## HgF2(110) with a ScAl3(100) overlayer, lattice match 3
r2SCAN+rVV10 with HSE06 band edges results
remark: this method failed a lab check: a barrier's change between two metals on one substrate
electron injection barrier: -0.329 eV
hole injection barrier: 2.81 eV

## tetragonal CuZrSiAs (103) surface [P4/nmm, No. 129]
r2SCAN results
specific surface energy: 1.5 J m-2